Simulation summary

r²SCAN+SOC run on Ru2ThB2 (001) in Fddd, No. 70, 10.0 Å film (remark: doubtful: it includes the strain energy of another functional's geometry) finished: surface energy per unit area = 2.25 J m-2
r2SCAN run on Ba3ZrSn2O9 in P4/mmm finished: computed maximum gap around the Fermi energy = 2.227 eV, computed electronic gap between occupied and empty levels = 2.227 eV